Simulation summary

Task: estimate the HSE06 hybrid DFT result for orthorhombic MgHg2S3 (No. 44).
Answer: lattice parameter a 4.142 Å, unit-cell edge length b 12.36 Å, unit-cell edge length c 5.808 Å, ρ 5.825 g/cm^3, average nearest-neighbor distance 2.490 Å and minimum atomic pair distance r_min 2.453 Å